When zinc-blende aluminium phosphide (biaxial ε_∥ = +3%, (111) plane) is calculated with WC, the strain-induced change in total energy is 20.46 meV per atom and the mean in-plane stress σ_∥ (positive = tensile) is 5.102 GPa.
We ran PET-OMAD-S (machine-learned potential) on CaAu5 (space group F-43m) and found that its formation energy from the elements is -0.4 eV/atom.
We ran LDA+U on BaSrZnMoO6 (space group F-43m) and found that its Poisson's ratio (Hill) is 0.300, its longitudinal wave velocity of the polycrystalline aggregate is 6.336 km s⁻¹, its isotropic aggregate V_S is 3.390 km s⁻¹ and its elastic Debye temperature θ_D is 487.4 K.
When NaBe4P3 (space group R-3m) is calculated with r2SCAN, the isotropic average of the lattice thermal conductivity tensor at 300 K is 7.050 W/m·K, the lattice thermal conductivity perpendicular to the c axis at 300 K is 9.034 W/m·K, the c-axis κ_lat at 300 K is 3.081 W/m·K and the κ_l,avg (300 K, no isotope scattering) is 7.050 W/m·K.
We ran WC on MgNi2Sb (space group Fm-3m) (remark: doubtful: the pseudopotential, basis or grid may have caused an error) and found that its wavenumber of the lowest-lying optical phonon at the Brillouin zone centre (negative if imaginary) is 107.6 cm^-1.
We ran DD-r2SCANH on Zn₂CdMg₂O₅ (space group Imm2) and found that its calculated E_g (direct) is 3.664 eV.
When Zn₂SnTl₂Te₄ (space group C2/m) is calculated with HSE06, the calculated VBM–CBM gap is 0.9 eV.
We ran HSE06 on PbSnGe₄S₂Te₄ (space group Cm) and found that its lattice parameter a is 22.97 angstrom, its b is 4.165 angstrom, its c is 7.222 angstrom, its D_calc is 6.030 g/cm³, its nearest-neighbor distance averaged over all atoms is 2.774 angstrom and its lattice parameter β (conventional cell) is 108.3 °.
We ran PET-OMat-S (machine-learned potential) on delta-SnAu (space group P6₃/mmc) (biaxial ε_∥ = -1.2%, (0001) plane) and found that its strain-induced change in total energy is 2.102 meV per atom and its mean in-plane stress σ_∥ (positive = tensile) is -1.232 GPa.
We ran HSE06 on C (space group Fd-3m) (+2.25% shear strain between [001] and [110]) (remark: without LO-TO splitting) and found that its highest-frequency Γ mode without LO–TO splitting is 1401 cm^-1. When unstrained C (diamond, Fd-3m) is measured, the highest zone-centre phonon is 1332 cm⁻¹ (single crystal, Raman).
We ran CHGNet 0.3.0 (machine-learned potential) on CrB (chromium monoboride) (space group Cmcm) (sheared by +2.25% between the [001] and [010] axes) and found that its strain-induced change in total energy is 0.853 meV per atom and its σ_shear is 1.481 GPa.
We ran HISS on FeNb₅ (space group P4/mmm) and found that its calculated VBM–CBM gap is 0.0 eV.
We ran PBEsol on PbNi₂Ti (space group Fm3̄m) (remark: without LO-TO splitting) and found that its highest-frequency Γ mode without LO–TO splitting is 185 cm^-1.
When Al₆RhIrTi (space group P4mm) is calculated with PET-OMat-S (machine-learned potential) (remark: without LO-TO splitting), the highest-frequency Γ mode without LO–TO splitting is 397 cm^-1.
When CaLaIr (space group P3m1) (on the lattice of SrLaIr) is calculated with PBEsol (remark: doubtful), the phonon-induced electrical resistivity parallel to the basal plane at 300 K is 61.93 uOhm cm, the phonon-limited electrical resistivity ρ_c at 300 K is 59.35 uOhm cm, the λ is 0.248 and the mean free path of electrons at 300 K is 7.853 nm.
We ran r2SCAN on AlNaS₂ (space group C2) and found that its hole effective mass (harmonic mean over directions) is 1.941 m_e.
When Hg₄ZnSnSe₄Te₂ (space group Cm) (at 4 GPa) is calculated with TASK, the calculated VBM–CBM gap is 0.4 eV.
We ran HSEsol+SOC on Sn2GeSi5 (space group Cmm2) and found that its calculated VBM–CBM gap is 0.6 eV.
When Hg₂Cd₂SSeTe₂ (space group Amm2) is calculated with PET-OMAD-S (machine-learned potential), the isotropic aggregate V_S is 1.381 km s⁻¹ and the elastic Debye temperature θ_D is 148.5 K.
When Y2ZnGeO6 (space group R-3) is calculated with r2SCAN, the electron effective mass is 0.51 m_e.
When IrPbRbH₆ (space group P3m1) is calculated with r2SCAN, the calculated VBM–CBM gap is 2.3 eV.
When RbK₃Ge₂As₄ (space group Cm) (ε_[100] = -2%, uniaxial) is calculated with MACE-MPA-0+D3(BJ) (machine-learned potential), the strain-induced change in total energy is 1.271 meV per atom and the axial stress under uniaxial loading (tensile positive) is -0.657 GPa.
When GaCdPt₂ (space group P4/mmm) is calculated with PET-OMAD-S (machine-learned potential), the formation energy from the elements is -0.5 eV/atom.
We ran r2SCAN on Sn₂AgBr₅ (space group C2/c) and found that its formation energy from the elements is -0.8 eV/atom.